Calculated properties

| Compound | Space group | Case | expt. | Method | Remark | Result |
|---|---|---|---|---|---|---|
| iridium diphosphide | P2_1/c | - | optical gap 1.1 eV (298 K) | evGW0@r2SCAN | - | theoretical Eg 1.36 eV |
| ScRuIn | I4mm | (1 1 0)-oriented surface, 7.1 Å film | - | r²SCAN | - | WF 4.16 eV |
| Hf2N2O | P2_1/m | - | - | HSE06 | - | lattice parameter a 4.254 angstrom; cell length b 3.433 angstrom; lattice parameter c 8.670 angstrom; density ρ 10.70 g cm⁻³; average distance from each atom to its closest neighbor 2.063 angstrom; angle β between the conventional lattice vectors a and c 100.5 deg |
| HfIr2Zn | Fm-3m | aluminum dopant on a zinc site, 1 in 8 | - | r²SCAN | - | lattice parameter a 6.272 angstrom; mean dopant-site bond length (CN = 8) 2.686 angstrom; relative variation of the volume per atom 0.102 % |
| Ti3Pd4In2 | P-3m1 | (10-10) surface, 15.4 Å film | - | WC | - | mean density of states in a window of roughly ±0.2 eV centred on EF 0.851 states/eV per atom; spin polarization around the Fermi energy 12.33 %; largest atomic spin magnetic moment 0.830 μ_B |
| Fe5Co3Pd2 | P4/mmm | (101) surface, 10.8 Å film | - | r²SCAN | - | mean density of states in a window of roughly ±0.2 eV centred on EF 0.436 states/eV per atom; spin polarization around the Fermi energy -37.82 % |
| In3Sn | P4/mmm | neutral missing tin atom, 32-atom cell, In-rich | - | r²SCAN | doubtful | E_form 0.22 eV |
| CuCo2As2O8 | P-1 | (0 0 1)-oriented surface, 12.4 Å film | - | HISS | - | net spin moment 0.54 μB per atom |
| Ag8Sn3 | C2/m | (1 0 0)-oriented surface, 9.1 Å film | - | HSE06 | - | theoretical Eg 0.00 eV |
| potassium fluorohafnate | P-62m | - | - | HSE06 | doubtful | directionally averaged hole effective mass (harmonic mean) 6.252 m0 |
| potassium trisulfide | Cmc2_1 | (1 0 0)-oriented surface, 3.6 Å film | - | HSE06 | - | γ_surf 0.26 J/m² |
| ordered Ca2Sn0.5Ge0.5Te3 | C2/m | - | - | WC | doubtful | effective mass of electrons 0.13 m0 |
| SrMnSn | P4/nmm | neutral missing tin atom, 24-atom cell | - | r2SCAN+rVV10 | doubtful | net spin magnetic moment per cell 0.000 μ_B |
| Y2In3 | Fdd2 | cadmium dopant on an indium site (11-fold site), 1 in 18 | - | HSE06 | - | ΔE_sub 0.33 eV |
| 2H-WTe2 | P63/mmc | Ge substituting for W, 1 in 8 | - | rVV10 | doubtful | net spin magnetic moment per cell 0.225 μ_B; largest atomic spin magnetic moment 0.024 μ_B |
| SrRh2Zn2 | I4/mmm | (100) surface, 4.3 Å film | - | r2SCAN+D3(BJ)-ATM | - | mean density of states in a window of roughly ±0.2 eV centred on EF 0.616 states/eV per atom |
| BaAs3 | P2_1/c | - | - | GW (G0W0 from r2SCAN) | - | theoretical minimum direct band gap 1.868 eV |
| ScSH | P-6m2 | - | - | PBEsol | - | formation energy from the elements -1.52 eV per atom |
| Ru4RhAl5 | - | (110)-oriented slab, about 9 Å thick ({310} on the underlying cubic axes), with Ga for the outermost Al | - | PBEsol | - | average distance from each atom to its closest neighbor 2.520 angstrom; geometric thickness (center to center of the outermost atoms) 8.253 angstrom; nearest-neighbour separation between a substitutional atom and the host film 2.477 angstrom |
| BaNiCu2 | R-3m | (11-20)-oriented surface, 8.3 Å film | - | vdW-DF3-opt1 | - | WF 3.08 eV |
| ordered Hf0.5Ti0.5S2 | P2_1 | (1 0 0)-oriented surface, 11.6 Å film | - | HSE12 | - | theoretical Eg 1.59 eV |
| tribarium silicate | I4/mcm | gold dopant on a silicon site, 1 in 4 | - | r²SCAN | - | ΔE_sub 11.60 eV |
| Cs2MnBr6 | Fm-3m | niobium dopant on a manganese site, 1 in 4 | - | PBEsol | - | net spin magnetic moment per cell 10 μ_B; largest atomic spin magnetic moment 3.191 μ_B |
| CoGa2 | Fm-3m | - | - | HSE06 | - | theoretical Eg 0.00 eV |